Relaxed structures from a DFT study of these cases:
- an O vacancy with added N near the interface of amorphous La2O3 on amorphous SiO2
- an O vacancy near the interface of amorphous La2O3 on amorphous SiO2

They can include metastable forms and reference structures, such as a clean host or a free molecule. Learned potentials proposed many of the starting structures, and made any amorphous part.

A periodic cell (La36NO123Si35, charge +2, net moment 1 μB), relaxed in r2SCAN:
195
Lattice="11 0 0 0 11 0 0 0 26.0342" pbc="T T T"
La 4.968 10.469 0.033
O 4.83 5.767 0.295
O 5.895 8.142 0.259
La 1.397 0.919 0.357
O 1.002 8.197 0.359
O 2.783 3.52 0.743
O 7.509 10.879 0.67
La 8.779 3.032 0.803
La 10.303 6.511 0.782
O 10.074 0.437 0.862
O 0.221 3.358 0.921
O 3.028 10.492 0.99
La 2.796 6.903 1.33
O 6.047 3.114 1.517
O 8.675 4.94 2.223
O 0.918 6.031 2.395
La 7.338 8.922 2.366
O 5.37 10.563 2.401
O 9.518 8.138 2.471
La 6.205 5.248 2.667
O 1.52 1.174 2.966
O 8.709 2.093 2.963
La 2.02 3.853 3.165
La 10.24 0.13 3.318
La 6.543 1.414 3.336
O 3.877 5.427 3.265
O 2.748 8.175 3.258
La 3.098 10.409 3.324
O 6.27 7.449 3.873
La 0.095 7.338 4.189
O 8.052 10.365 4.184
O 6.763 3.91 4.428
La 9.244 4.021 4.366
O 0.491 4.681 4.806
O 0.445 9.723 4.79
La 4.011 7.192 4.994
O 10.406 1.758 5.065
O 2.972 3.124 5.258
O 6.088 1.3 5.617
O 9.12 6.484 5.579
O 3.117 10.533 5.726
La 1.51 1.477 5.876
La 7.538 8.336 5.886
O 1.686 7.284 6.02
La 5.212 3.563 6.177
La 8.617 0.934 6.354
O 5.319 8.304 6.676
La 1.692 5.021 6.785
O 3.994 5.558 6.805
La 1.364 9.384 6.934
La 5.009 10.76 7.199
O 8.78 3.05 7.433
O 7.431 10.316 7.378
O 10.426 10.672 7.575
O 1.398 2.731 7.817
La 8.815 5.584 7.809
O 6.481 4.833 7.998
O 5.024 2.083 8.156
O 7.939 7.647 8.2
O 0.086 5.325 8.523
O 2.743 10.857 8.521
La 5.279 6.747 8.617
La 8.952 9.687 9.142
La 7.032 2.843 9.18
O 2.659 7.353 9.228
La 10.494 2.839 9.301
La 3.058 2.164 9.411
O 8.754 1.235 9.961
O 8.775 4.408 10.095
N 3.366 6.881 10.361
La 0.904 6.091 10.509
O 0.032 8.547 10.493
La 2.159 9.777 10.588
O 1.202 3.623 10.672
O 6.219 6.511 11.035
O 2.447 0.97 11.213
O 3.797 8.068 11.198
O 4.017 3.695 11.436
O 6.524 2.657 11.494
O 8.388 9.717 11.456
La 6.268 8.748 11.75
La 7.937 5.247 12.078
La 8.263 1.031 12.222
Si 5.279 3.224 12.348
O 5.869 10.963 12.486
O 10.522 6.265 12.639
La 1.911 2.671 12.652
La 4.174 6.084 12.652
La 10.093 8.721 12.736
O 10.865 1.555 12.8
O 1.436 9.511 12.915
O 1.858 5.204 13.061
O 5.805 4.523 13.159
O 8.686 3.291 13.267
O 8.036 7.51 13.344
O 4.602 2.127 13.384
Si 5.001 0.565 13.689
Si 0.492 5.667 13.806
O 5.558 7.634 13.882
O 3.581 10.825 13.937
O 9.595 10.682 13.996
Si 2.133 10.141 14.218
Si 10.657 0.857 14.259
O 10.751 4.431 14.553
Si 7.009 7.714 14.599
Si 9.415 3.465 14.685
O 1.137 0.327 14.803
O 0.871 6.836 14.913
O 5.993 0.571 14.978
O 10.009 2.037 15.225
O 2.444 8.914 15.245
O 7.236 9.21 15.21
O 3.456 6.339 15.368
O 8.31 4.16 15.678
Si 2.19 7.391 15.697
O 7.355 6.641 15.771
Si 6.677 10.506 15.991
O 5.632 4.776 16.167
Si 7.228 5.149 16.384
Si 4.215 5.442 16.563
O 7.877 0.242 16.785
O 3.111 4.325 16.966
O 5.502 10.057 16.999
O 2.084 7.431 17.313
O 1.016 2.864 17.732
O 4.457 6.467 17.795
O 7.585 5.109 17.977
Si 8.35 1.083 18.072
O 9.955 1.296 18.104
O 7.611 2.524 18.163
Si 2.428 3.503 18.181
Si 3.307 7.456 18.396
O 3.482 2.346 18.582
Si 5.227 9.822 18.561
Si 10.792 2.526 18.745
O 3.916 8.905 18.677
O 9.785 3.797 18.892
Si 8.16 3.883 18.871
O 6.561 9.125 19.205
O 4.919 0.228 19.306
O 7.958 0.325 19.434
O 2.024 4.44 19.451
Si 3.828 1.312 19.773
O 2.786 6.902 19.796
Si 7.672 9.903 20.099
O 2.487 0.541 20.249
O 0.391 2.147 20.213
O 9.097 9.161 20.337
O 7.646 3.981 20.408
Si 2.551 5.503 20.543
O 4.434 2.206 20.993
Si 1.153 0.992 21.059
O 3.955 4.888 21.073
O 0.419 8.179 21.249
O 0.118 10.772 21.192
Si 10.342 9.378 21.375
O 6.918 10.193 21.497
Si 4.455 3.574 21.845
O 1.559 5.884 21.783
Si 7.503 3.773 21.993
Si 1.423 7.44 22.285
O 2.969 8.012 22.296
O 5.931 3.842 22.423
O 1.692 1.54 22.493
O 8.047 2.317 22.508
O 8.227 4.975 22.793
O 9.672 9.381 22.843
Si 6.398 10.039 22.974
O 3.517 3.396 23.168
O 4.858 9.595 23.2
Si 3.946 8.285 23.532
O 6.462 0.48 23.73
Si 2.499 2.222 23.711
O 0.908 7.759 23.787
O 7.27 8.937 23.769
Si 7.641 1.62 23.922
O 4.91 7.065 23.971
Si 8.855 8.668 24.005
O 9.114 7.087 24.124
Si 8.404 5.617 24.26
O 8.902 0.844 24.612
O 1.365 2.966 24.639
O 3.423 1.385 24.753
O 1.019 10.333 24.751
O 3.109 8.65 24.889
O 7.088 2.699 24.959
O 6.972 5.904 25.005
Si 1.408 8.82 24.968
O 9.301 4.806 25.286
Si 5.677 6.809 25.402
O 9.228 9.297 25.456
La 4.932 3.47 25.617
O 1.364 5.522 25.736
Si 8.929 10.844 25.933
Si 1.392 3.959 25.987

A periodic cell (La36NO123Si35, charge +2, net moment 1 μB), relaxed in r2SCAN:
195
Lattice="11 0 0 0 11 0 0 0 26.0342" pbc="T T T"
La 4.902 10.472 0.086
La 1.322 0.924 0.327
O 4.749 5.8 0.314
O 5.858 8.152 0.314
O 0.926 8.19 0.402
La 8.715 3.037 0.737
O 2.713 3.499 0.716
O 7.426 10.893 0.668
O 9.986 0.492 0.804
La 10.227 6.494 0.85
O 0.125 3.36 0.88
O 2.975 10.537 1.044
La 2.719 6.909 1.407
O 5.905 3.166 1.542
O 8.613 5.005 2.147
O 9.526 8.286 2.537
La 7.269 8.983 2.46
O 5.324 10.583 2.454
O 0.772 6.01 2.577
La 6.185 5.3 2.701
O 1.321 1.219 2.822
O 8.564 2.09 2.838
La 2.24 3.758 3.144
La 10.117 0.196 3.234
O 3.866 5.535 3.239
La 6.414 1.51 3.326
O 2.565 8.25 3.271
La 2.949 10.56 3.396
O 6.278 7.5 3.968
La 0.163 7.608 4.146
La 9.358 4.103 4.252
O 8.033 10.308 4.334
O 6.806 3.921 4.419
O 0.605 10.04 4.747
O 3.358 2.474 4.77
O 10.14 1.806 4.96
O 0.813 4.008 5.016
La 4.001 7.413 5.03
O 9.37 6.204 5.5
O 6.149 1.304 5.682
O 3.428 9.973 5.674
La 1.236 1.777 5.775
La 7.544 8.371 6.026
La 5.18 3.501 6.08
O 1.642 7.414 6.107
La 8.487 0.975 6.339
O 3.96 5.526 6.509
La 1.646 5.216 6.945
O 5.439 8.136 6.915
La 1.418 9.589 6.914
La 4.964 10.779 7.216
O 8.827 3.036 7.513
O 10.542 0.111 7.604
O 7.384 10.351 7.568
O 1.499 2.857 7.799
La 8.823 5.577 7.804
O 6.457 4.812 7.966
O 8.563 7.835 8.061
O 4.989 2.134 8.179
O 2.843 10.681 8.415
O 10.995 5.303 8.628
La 4.979 6.438 8.601
La 9.238 9.828 9.132
La 10.501 2.746 9.249
La 7.047 2.834 9.176
O 2.925 5.426 9.194
La 3.14 2.748 9.464
O 8.77 1.246 10.042
O 8.703 4.367 10.091
O 4.327 8.555 10.147
O 0.228 8.798 10.368
La 1.095 5.921 10.505
La 2.281 10.002 10.611
O 1.087 3.617 10.786
O 6.176 6.38 11.027
O 2.574 1.213 11.099
N 3.771 7.954 11.237
O 8.438 9.682 11.379
O 6.506 2.654 11.502
O 4.034 3.801 11.626
La 6.337 8.616 11.681
La 7.995 5.182 12.07
La 8.25 0.981 12.247
O 5.785 10.864 12.344
Si 5.327 3.229 12.438
O 10.598 6.269 12.622
La 10.199 8.721 12.628
La 1.921 2.639 12.722
O 10.92 1.438 12.792
La 4.259 6.078 12.806
O 1.488 9.535 12.924
O 1.91 5.172 13.101
O 8.725 3.223 13.254
O 5.907 4.494 13.266
O 8.124 7.534 13.298
O 4.671 2.074 13.412
Si 5.039 0.488 13.619
Si 0.525 5.647 13.807
O 5.67 7.662 13.881
O 9.622 10.6 13.996
O 3.604 10.819 13.963
Si 10.683 0.776 14.263
Si 2.166 10.116 14.254
O 10.759 4.401 14.525
Si 7.133 7.7 14.586
Si 9.444 3.407 14.677
O 6.146 0.449 14.818
O 1.156 0.277 14.855
O 0.902 6.795 14.934
O 10.047 1.981 15.204
O 2.482 8.876 15.257
O 7.356 9.133 15.322
O 3.505 6.336 15.395
O 8.33 4.062 15.683
O 7.457 6.551 15.682
Si 2.21 7.36 15.719
Si 6.739 10.472 15.971
O 5.659 4.768 16.184
Si 7.27 5.099 16.36
Si 4.243 5.421 16.597
O 7.875 0.262 16.802
O 5.486 10.116 16.927
O 3.124 4.305 16.955
O 2.091 7.39 17.33
O 0.986 2.889 17.714
O 4.464 6.435 17.839
O 7.619 5.114 17.952
Si 8.333 1.096 18.101
O 9.938 1.305 18.122
O 7.596 2.538 18.189
Si 2.396 3.525 18.176
Si 3.317 7.45 18.408
Si 5.216 9.853 18.491
O 3.423 2.361 18.614
O 3.92 8.914 18.605
Si 10.783 2.535 18.75
O 9.777 3.801 18.925
Si 8.155 3.9 18.883
O 6.558 9.158 19.119
O 4.888 0.244 19.256
O 1.977 4.511 19.401
O 7.934 0.345 19.467
Si 3.799 1.306 19.777
O 2.8 6.946 19.827
Si 7.625 9.905 20.09
O 0.413 2.153 20.2
O 2.476 0.514 20.272
O 9.048 9.166 20.346
O 7.613 4.034 20.404
Si 2.515 5.53 20.532
O 4.418 2.191 20.996
O 3.904 4.87 21.04
Si 1.134 0.983 21.062
O 0.076 10.78 21.178
O 0.365 8.187 21.283
Si 10.292 9.391 21.386
O 6.804 10.132 21.462
Si 4.414 3.571 21.831
O 1.517 5.893 21.77
Si 7.454 3.816 21.987
Si 1.367 7.436 22.313
O 2.908 8.014 22.337
O 5.882 3.871 22.408
O 1.647 1.54 22.5
O 8 2.361 22.495
O 8.157 5.02 22.797
O 9.611 9.417 22.848
Si 6.306 10.061 22.958
O 3.471 3.408 23.149
O 4.773 9.618 23.23
Si 3.884 8.296 23.572
O 6.367 0.529 23.65
Si 2.445 2.249 23.708
O 0.849 7.716 23.821
O 7.2 8.999 23.783
Si 7.552 1.644 23.886
O 4.879 7.096 23.998
Si 8.782 8.708 24.006
O 9.028 7.128 24.109
Si 8.34 5.657 24.266
O 8.793 0.845 24.578
O 1.31 3.027 24.607
O 3.356 1.413 24.756
O 0.96 10.295 24.75
O 7.001 2.714 24.938
O 3.045 8.626 24.939
O 6.913 5.912 25.041
Si 1.34 8.787 25.002
O 9.265 4.848 25.267
Si 5.624 6.832 25.441
O 9.162 9.32 25.459
La 4.862 3.516 25.607
O 1.3 5.547 25.837
Si 8.833 10.863 25.913
Si 1.314 3.968 25.991

A periodic cell (La36NO123Si35, charge +3, net moment 2 μB), relaxed in r2SCAN:
195
Lattice="11 0 0 0 11 0 0 0 26.0342" pbc="T T T"
La 4.9 10.489 0.056
La 1.323 0.937 0.312
O 4.754 5.811 0.315
O 5.861 8.162 0.313
O 0.923 8.205 0.395
La 8.726 3.039 0.721
O 2.724 3.528 0.702
O 7.433 10.908 0.67
O 9.989 0.508 0.799
La 10.23 6.501 0.817
O 0.138 3.38 0.881
O 2.98 10.557 1.032
La 2.722 6.931 1.371
O 5.91 3.178 1.528
O 8.617 5.005 2.147
La 7.264 8.993 2.433
O 5.329 10.592 2.447
O 9.521 8.295 2.513
O 0.786 6.023 2.555
La 6.18 5.307 2.668
O 1.317 1.239 2.837
O 8.562 2.098 2.842
La 2.217 3.792 3.106
La 10.117 0.2 3.218
O 3.866 5.556 3.236
La 6.405 1.53 3.288
O 2.569 8.265 3.254
La 2.956 10.574 3.373
O 6.278 7.506 3.957
La 0.159 7.627 4.101
La 9.327 4.106 4.235
O 6.795 3.93 4.407
O 8.055 10.268 4.364
O 0.594 10.038 4.726
O 3.352 2.513 4.751
O 10.137 1.806 4.963
O 0.786 4.027 5
La 4 7.406 4.981
O 9.293 6.255 5.514
O 6.162 1.307 5.671
La 1.246 1.787 5.723
O 3.408 10.036 5.67
La 5.167 3.478 6.049
La 7.565 8.326 5.979
O 1.636 7.406 6.074
La 8.48 0.943 6.309
O 3.958 5.526 6.507
La 1.622 5.221 6.906
O 5.432 8.127 6.889
La 1.425 9.568 6.885
La 4.978 10.762 7.206
O 8.815 3.006 7.532
O 7.378 10.365 7.598
O 10.568 0.084 7.661
O 1.52 2.846 7.79
La 8.792 5.562 7.799
O 6.417 4.777 7.992
O 8.479 7.802 8.113
O 4.96 2.105 8.181
La 4.968 6.425 8.513
O 2.908 10.418 8.485
O 10.972 5.298 8.597
La 9.213 9.812 9.129
La 10.516 2.731 9.216
La 7.046 2.775 9.159
O 2.899 5.43 9.17
La 3.17 2.911 9.449
O 8.803 1.239 10.073
O 8.657 4.378 10.095
O 4.127 8.434 10.285
O 0.184 8.797 10.421
La 1.046 5.955 10.479
La 2.121 10.168 10.613
O 1.043 3.682 10.793
O 2.51 1.328 11.017
N 3.446 7.749 11.092
O 6.061 6.45 11.161
O 8.45 9.678 11.412
O 6.514 2.629 11.5
O 4.051 3.816 11.668
La 6.442 8.644 11.751
La 8.002 5.164 12.07
La 8.293 1.001 12.267
O 5.745 10.832 12.316
Si 5.341 3.191 12.448
O 10.588 6.262 12.643
La 1.887 2.701 12.709
La 10.219 8.712 12.677
O 10.959 1.381 12.792
La 4.315 6.004 12.918
O 1.535 9.501 12.935
O 1.934 5.216 13.089
O 8.778 3.236 13.243
O 5.945 4.433 13.3
O 8.114 7.556 13.312
O 4.664 2.041 13.402
Si 5.044 0.461 13.617
Si 0.543 5.655 13.813
O 5.67 7.707 13.906
O 9.627 10.591 14.015
O 3.621 10.795 13.991
Si 10.708 0.751 14.28
Si 2.189 10.085 14.281
O 10.821 4.373 14.515
Si 7.136 7.713 14.62
Si 9.483 3.408 14.68
O 6.193 0.427 14.773
O 1.163 0.231 14.88
O 0.91 6.791 14.949
O 10.075 1.975 15.194
O 2.508 8.848 15.28
O 3.519 6.313 15.418
O 7.38 9.132 15.363
O 8.364 4.07 15.671
O 7.461 6.539 15.677
Si 2.222 7.337 15.746
Si 6.76 10.489 15.977
O 5.677 4.759 16.185
Si 7.29 5.088 16.365
Si 4.262 5.4 16.628
O 7.893 0.291 16.793
O 5.491 10.163 16.918
O 3.144 4.285 16.966
O 2.102 7.357 17.352
O 0.988 2.898 17.721
O 7.642 5.119 17.95
O 4.484 6.421 17.859
Si 8.341 1.107 18.109
O 9.946 1.313 18.131
O 7.606 2.549 18.192
Si 2.4 3.523 18.193
Si 3.338 7.443 18.423
Si 5.222 9.864 18.48
O 3.42 2.36 18.64
O 3.932 8.915 18.569
Si 10.792 2.541 18.765
O 9.784 3.806 18.948
Si 8.165 3.906 18.895
O 6.565 9.162 19.093
O 4.89 0.241 19.264
O 1.983 4.532 19.399
O 7.931 0.348 19.464
Si 3.801 1.298 19.794
O 2.833 6.957 19.85
Si 7.626 9.902 20.079
O 0.432 2.158 20.208
O 2.482 0.5 20.286
O 9.05 9.166 20.336
O 7.602 4.048 20.406
Si 2.528 5.536 20.541
O 4.425 2.179 21.015
O 3.912 4.861 21.04
Si 1.138 0.977 21.068
O 0.071 10.783 21.178
O 0.367 8.189 21.276
Si 10.291 9.391 21.378
O 6.796 10.113 21.45
Si 4.42 3.567 21.835
O 1.529 5.9 21.777
Si 7.455 3.827 21.988
Si 1.369 7.445 22.309
O 2.908 8.032 22.339
O 5.884 3.869 22.423
O 1.652 1.533 22.506
O 8.012 2.374 22.491
O 8.155 5.036 22.793
O 9.609 9.414 22.841
Si 6.311 10.061 22.95
O 3.473 3.414 23.154
O 4.777 9.629 23.244
O 6.379 0.533 23.636
Si 3.884 8.305 23.572
Si 2.449 2.251 23.705
O 0.847 7.73 23.817
O 7.201 9.002 23.784
Si 7.56 1.65 23.876
O 4.878 7.104 23.998
Si 8.784 8.713 24.005
O 9.032 7.133 24.13
Si 8.339 5.663 24.263
O 8.802 0.855 24.574
O 1.311 3.027 24.605
O 0.962 10.311 24.747
O 3.363 1.421 24.759
O 7.006 2.712 24.936
O 3.044 8.633 24.941
O 6.914 5.915 25.043
Si 1.338 8.8 24.993
O 9.263 4.846 25.26
Si 5.628 6.843 25.438
O 9.164 9.331 25.457
La 4.87 3.534 25.573
O 1.3 5.561 25.815
Si 8.838 10.874 25.906
Si 1.321 3.983 25.976

A periodic cell (La36NO123Si35, charge +4, net moment 1 μB), relaxed in r2SCAN:
195
Lattice="11 0 0 0 11 0 0 0 26.0342" pbc="T T T"
La 1.377 0.932 0.301
O 4.836 5.79 0.314
O 5.899 8.162 0.267
O 0.997 8.218 0.361
La 8.79 3.031 0.744
O 2.792 3.573 0.724
La 10.298 6.536 0.749
O 7.512 10.892 0.693
O 10.079 0.435 0.858
O 0.233 3.357 0.914
O 3.023 10.552 0.984
La 2.79 6.927 1.304
O 6.016 3.129 1.513
O 8.671 4.943 2.208
La 7.307 8.93 2.339
O 0.916 6.049 2.4
O 5.372 10.564 2.398
O 9.508 8.19 2.495
La 6.204 5.244 2.63
O 8.686 2.08 2.911
O 1.513 1.241 3.087
La 2.039 3.883 3.113
La 10.196 0.114 3.289
La 6.517 1.44 3.277
O 3.899 5.447 3.289
O 2.768 8.19 3.263
La 3.103 10.431 3.29
O 6.283 7.472 3.918
La 0.076 7.352 4.168
La 9.24 3.973 4.288
O 8.042 10.358 4.263
O 6.772 3.894 4.415
O 0.475 4.621 4.805
O 0.432 9.727 4.763
La 4.014 7.193 4.974
O 10.294 1.731 5.063
O 2.99 3.205 5.267
O 6.05 1.293 5.614
O 9.136 6.594 5.63
La 1.461 1.563 5.747
O 3.072 10.643 5.704
La 7.525 8.358 5.855
O 1.691 7.313 6.049
La 5.216 3.57 6.148
La 8.534 0.91 6.346
La 1.706 5.011 6.737
O 5.301 8.324 6.697
La 1.333 9.452 6.845
O 4.015 5.581 6.898
La 4.949 10.811 7.155
O 8.828 3.02 7.492
O 7.347 10.37 7.57
O 10.391 10.67 7.59
O 1.399 2.74 7.8
La 8.874 5.578 7.771
O 6.563 4.789 7.946
O 5.051 2.09 8.187
O 7.803 7.582 8.263
O 0.14 5.373 8.513
La 5.442 6.705 8.537
O 2.771 10.899 8.551
La 9.009 9.681 9.149
La 7.066 2.832 9.177
La 10.496 2.755 9.265
La 3.06 2.245 9.384
O 8.771 1.197 10.008
O 8.861 4.448 10.124
O 4.349 8.672 10.061
O 3.157 6.801 10.339
O 0.067 8.526 10.447
La 0.761 5.94 10.582
La 2.075 9.926 10.582
O 1.163 3.625 10.688
N 3.706 7.879 10.943
O 6.115 6.465 11.076
O 2.414 1.039 11.191
O 8.397 9.668 11.445
O 6.536 2.67 11.49
O 4.006 3.709 11.46
La 6.337 8.681 11.8
La 7.937 5.19 12.105
La 8.273 1.015 12.261
Si 5.272 3.197 12.346
O 5.843 10.922 12.382
La 1.895 2.67 12.695
O 10.487 6.214 12.686
O 10.877 1.505 12.793
La 4.198 6.027 12.768
La 10.118 8.688 12.755
O 1.462 9.48 12.897
O 1.843 5.199 13.054
O 5.798 4.474 13.2
O 4.596 2.072 13.342
O 8.711 3.266 13.271
O 8.044 7.5 13.335
Si 5.018 0.512 13.63
Si 0.488 5.634 13.847
O 5.591 7.638 13.884
O 3.609 10.762 13.898
O 9.621 10.63 13.986
Si 2.158 10.101 14.214
Si 10.677 0.811 14.261
O 10.787 4.363 14.565
Si 7.044 7.699 14.625
Si 9.429 3.424 14.705
O 1.166 0.295 14.784
O 6.066 0.52 14.871
O 0.87 6.809 14.93
O 10.012 1.983 15.215
O 2.456 8.872 15.229
O 7.277 9.188 15.228
O 3.466 6.314 15.365
O 8.324 4.129 15.677
Si 2.196 7.36 15.716
O 7.391 6.603 15.756
Si 6.705 10.508 15.975
O 5.646 4.768 16.158
Si 7.242 5.12 16.395
Si 4.229 5.419 16.581
O 7.889 0.264 16.763
O 3.12 4.306 16.956
O 5.5 10.101 16.958
O 2.093 7.403 17.322
O 1.01 2.878 17.723
O 4.469 6.457 17.795
O 7.595 5.103 17.979
Si 8.355 1.087 18.072
O 9.959 1.301 18.098
O 7.613 2.526 18.165
Si 2.424 3.504 18.185
Si 3.325 7.454 18.401
Si 5.232 9.839 18.525
O 3.47 2.346 18.592
O 3.925 8.915 18.622
Si 10.797 2.529 18.747
O 9.786 3.795 18.907
Si 8.164 3.879 18.884
O 6.568 9.132 19.151
O 4.923 0.233 19.287
O 7.96 0.319 19.425
O 2.029 4.468 19.435
Si 3.83 1.306 19.774
O 2.82 6.921 19.811
Si 7.665 9.893 20.078
O 0.413 2.148 20.204
O 2.499 0.526 20.26
O 9.088 9.154 20.337
O 7.633 3.987 20.412
Si 2.563 5.513 20.54
O 4.442 2.199 20.995
Si 1.157 0.985 21.052
O 3.964 4.885 21.062
O 0.111 10.775 21.183
O 0.415 8.181 21.25
Si 10.337 9.38 21.366
O 6.884 10.164 21.469
Si 4.462 3.573 21.834
O 1.572 5.891 21.782
Si 7.499 3.781 21.994
Si 1.421 7.444 22.281
O 2.965 8.028 22.306
O 5.93 3.838 22.441
O 1.687 1.537 22.492
O 8.056 2.33 22.512
O 8.217 4.989 22.794
O 9.674 9.39 22.843
Si 6.395 10.031 22.956
O 3.518 3.407 23.161
O 4.855 9.606 23.234
Si 3.941 8.29 23.539
O 6.474 0.473 23.715
Si 2.498 2.234 23.69
O 0.906 7.757 23.79
O 7.267 8.932 23.759
Si 7.639 1.622 23.911
O 4.904 7.069 23.985
Si 8.852 8.676 23.996
O 9.117 7.096 24.14
Si 8.401 5.63 24.255
O 8.9 0.865 24.628
O 1.369 2.982 24.63
O 3.418 1.4 24.747
O 1.015 10.338 24.739
O 3.105 8.655 24.904
O 7.073 2.691 24.959
O 6.974 5.91 25.022
Si 1.402 8.823 24.957
O 9.304 4.817 25.281
Si 5.683 6.826 25.408
O 9.214 9.303 25.456
La 4.929 3.507 25.559
O 1.337 5.546 25.738
Si 8.923 10.848 25.933
Si 1.389 3.979 25.97
La 4.953 10.496 26.016

A periodic cell (La36NO123Si35, charge +3), relaxed in r2SCAN:
195
Lattice="11 0 0 0 11 0 0 0 26.0342" pbc="T T T"
La 4.946 10.487 0.012
La 1.354 0.931 0.334
O 4.824 5.782 0.31
O 5.879 8.16 0.274
O 0.987 8.21 0.359
O 2.768 3.574 0.741
O 7.49 10.876 0.701
La 8.769 3.036 0.792
La 10.277 6.546 0.783
O 10.058 0.418 0.884
O 0.21 3.346 0.919
O 3.011 10.552 0.99
La 2.772 6.898 1.322
O 6.013 3.125 1.524
O 8.653 4.939 2.251
O 0.884 6.052 2.419
La 7.274 8.925 2.402
O 5.349 10.56 2.418
O 9.488 8.203 2.499
La 6.189 5.242 2.661
O 8.663 2.074 2.945
O 1.467 1.21 3.049
La 1.998 3.869 3.147
O 2.789 8.178 3.245
La 10.176 0.075 3.322
La 6.497 1.434 3.309
O 3.866 5.43 3.273
La 3.063 10.414 3.304
O 6.256 7.452 3.947
La 0.023 7.34 4.209
O 8.013 10.335 4.288
O 6.729 3.893 4.431
La 9.203 3.958 4.367
O 0.435 4.615 4.824
O 0.449 9.705 4.77
La 3.99 7.167 4.982
O 10.277 1.712 5.084
O 2.954 3.152 5.257
O 6.058 1.288 5.619
O 9.082 6.581 5.677
O 3.067 10.608 5.71
La 1.431 1.51 5.777
O 1.665 7.267 6.002
La 7.477 8.345 5.953
La 5.18 3.556 6.177
La 8.524 0.907 6.389
La 1.655 5.006 6.78
O 3.965 5.533 6.831
O 5.245 8.296 6.754
La 1.391 9.374 6.909
La 4.945 10.799 7.149
O 8.735 3.044 7.459
O 7.34 10.359 7.577
O 10.437 10.608 7.576
O 1.361 2.692 7.798
La 8.758 5.606 7.857
O 6.438 4.814 8.019
O 5.015 2.058 8.182
O 7.823 7.653 8.344
O 0.044 5.32 8.523
La 5.182 6.683 8.625
O 2.859 10.786 8.561
O 2.7 7.322 9.136
La 7.011 2.834 9.202
La 9.05 9.679 9.172
La 10.47 2.832 9.283
La 3.019 2.141 9.393
O 8.762 1.214 9.989
O 8.758 4.41 10.124
N 3.271 7.112 10.435
La 0.866 6.064 10.509
O 0.026 8.489 10.496
La 2.166 9.726 10.597
O 1.188 3.617 10.656
O 4.101 8.29 10.779
O 6.164 6.425 11.097
O 2.402 0.945 11.191
O 4.029 3.676 11.389
O 6.561 2.68 11.534
O 8.439 9.697 11.464
La 6.381 8.665 11.755
La 7.934 5.17 12.128
La 8.294 1.017 12.254
Si 5.264 3.205 12.341
O 5.83 10.906 12.328
La 1.904 2.653 12.639
La 4.209 6.1 12.611
O 10.528 6.221 12.646
O 10.873 1.51 12.8
La 10.138 8.68 12.774
O 1.504 9.417 12.918
O 1.887 5.194 13.011
O 5.738 4.496 13.197
O 4.589 2.06 13.319
O 8.719 3.251 13.299
O 8.055 7.502 13.337
Si 5.028 0.5 13.589
Si 0.531 5.631 13.792
O 5.595 7.672 13.85
O 3.638 10.745 13.918
O 9.631 10.638 14.014
Si 2.186 10.081 14.218
Si 10.696 0.814 14.267
O 10.821 4.371 14.53
Si 7.037 7.705 14.61
Si 9.471 3.429 14.71
O 1.187 0.279 14.77
O 6.111 0.512 14.81
O 0.909 6.8 14.892
O 10.065 1.997 15.237
O 3.503 6.305 15.342
O 2.482 8.87 15.262
O 7.286 9.177 15.253
O 8.376 4.147 15.693
O 7.368 6.598 15.739
Si 2.228 7.34 15.693
Si 6.727 10.527 15.949
O 5.673 4.727 16.165
Si 7.261 5.117 16.39
Si 4.253 5.4 16.548
O 7.91 0.292 16.738
O 3.138 4.292 16.937
O 5.518 10.17 16.949
O 2.109 7.354 17.305
O 1.016 2.885 17.727
O 4.495 6.432 17.774
O 7.609 5.116 17.98
Si 8.361 1.099 18.06
O 9.965 1.309 18.116
O 7.623 2.54 18.162
Si 2.435 3.513 18.173
Si 3.351 7.434 18.368
Si 5.233 9.851 18.5
O 3.468 2.35 18.602
O 3.938 8.907 18.553
Si 10.804 2.541 18.753
O 9.794 3.808 18.912
Si 8.172 3.891 18.886
O 6.561 9.139 19.141
O 4.902 0.223 19.296
O 7.944 0.325 19.404
O 2.042 4.493 19.412
Si 3.819 1.305 19.781
O 2.869 6.932 19.801
Si 7.654 9.903 20.07
O 0.418 2.169 20.215
O 2.484 0.528 20.265
O 9.079 9.17 20.334
O 7.644 3.985 20.418
Si 2.578 5.529 20.526
O 4.432 2.191 21.005
Si 1.149 0.996 21.062
O 3.96 4.878 21.067
O 0.414 8.203 21.243
O 0.092 10.795 21.187
Si 10.327 9.394 21.367
O 6.878 10.177 21.464
Si 4.455 3.567 21.843
O 1.574 5.913 21.755
Si 7.5 3.778 22.002
Si 1.421 7.461 22.272
O 2.962 8.045 22.299
O 5.928 3.833 22.435
O 1.683 1.539 22.503
O 8.057 2.329 22.526
O 8.216 4.983 22.806
O 9.665 9.393 22.842
Si 6.391 10.039 22.955
O 3.512 3.404 23.169
O 4.851 9.614 23.225
Si 3.933 8.303 23.539
O 6.474 0.476 23.718
Si 2.49 2.234 23.708
O 7.261 8.931 23.747
O 0.905 7.766 23.781
Si 7.636 1.625 23.93
O 4.888 7.078 23.986
Si 8.845 8.675 23.997
O 9.114 7.095 24.131
Si 8.393 5.633 24.267
O 1.356 2.983 24.638
O 8.89 0.863 24.65
O 3.41 1.404 24.762
O 0.997 10.341 24.75
O 3.095 8.671 24.899
O 7.064 2.695 24.97
O 6.96 5.925 25.013
Si 1.393 8.827 24.962
O 9.28 4.825 25.308
Si 5.665 6.828 25.412
O 9.202 9.301 25.455
La 4.913 3.493 25.594
O 1.306 5.541 25.748
Si 1.367 3.976 25.983
Si 8.905 10.839 25.953
